Simulation summary

At the HSE06 ΔSCF on r2SCAN+rVV10 geometries level, a surface Hf atom (bonded to 6 O, and to S of the adsorbate; 3.3 Å below the adsorbate-free surface's top heavy atom) beside intact adsorbed HexSH on a-HfO2 with OH coverage of 6.7 nm⁻² (coverage 0.84 per nm²) (remark: its lab check passed, but had no case like this; one small patch, and a learned potential made the glass; less sure for a transition metal in a compound) shows a Hf 4f7/2 relative binding energy (substrate line set to zero) of 0.20 eV.